{"formula": "Na2Y2B2TeO10", "sg": "P21/c", "case": "(010) surface", "xc": "r2SCAN meta-GGA", "IP [eV]": 5.74}
{"formula": "(001)-oriented Cs2GaAlSe3S surface", "sg": "C2/c", "xc": "r2SCAN meta-GGA", "IP [eV]": 4.61}
{"formula": "AlSbSiO6", "sg": "P42nm", "case": "(110) surface", "xc": "r2SCAN meta-GGA", "IP [eV]": 7.95}
{"formula": "(0001)-oriented Sr4H2O3 surface", "sg": "R-3m", "xc": "r2SCAN meta-GGA", "IP [eV]": 6.72}
{"formula": "Ba2ZnWO6", "sg": "Fm-3m", "case": "(110) surface", "xc": "r2SCAN meta-GGA", "IP [eV]": 5.79}
{"formula": "(001)-oriented Sr2HfO4 surface", "sg": "P4_2/ncm", "xc": "r2SCAN meta-GGA", "IP [eV]": 4.35}
{"formula": "Be3MoN4", "sg": "Pmn21", "case": "(010) surface", "xc": "r2SCAN meta-GGA", "IP [eV]": 6.23}
{"formula": "As2O5", "sg": "C2/c", "case": "(110) surface", "xc": "r2SCAN+rVV10", "IP [eV]": 9.37}
{"formula": "lutetium oxysulphide (Lu2O2S)", "sg": "P-3m1", "case": "(01-11) surface", "xc": "r2SCAN meta-GGA", "IP [eV]": 5.48}
{"formula": "BeSiP2", "sg": "Pna21", "case": "(120) surface", "xc": "r2SCAN+rVV10", "IP [eV]": 5.53}
{"formula": "(310)-oriented Li2ZnF4 surface", "sg": "Fd-3m", "xc": "r2SCAN meta-GGA", "IP [eV]": 7.94}
{"formula": "(100)-oriented PbSiO4 surface", "sg": "I4_1/amd", "xc": "r2SCAN meta-GGA", "IP [eV]": 7.98}
{"formula": "(001)-oriented AcCdAsSe surface", "sg": "Pmmn", "xc": "r2SCAN+rVV10", "IP [eV]": 4.80}
{"formula": "(001)-oriented HgAl2SnS6 surface", "sg": "P-4", "xc": "r2SCAN+rVV10", "IP [eV]": 6.42}
{"formula": "(001)-oriented Li2TiN2 surface", "sg": "Pmma", "xc": "r2SCAN meta-GGA", "IP [eV]": 4.97}
{"formula": "(0001)-oriented GaRhO3 surface", "sg": "P6_3/mmc", "xc": "r2SCAN meta-GGA", "IP [eV]": 5.91}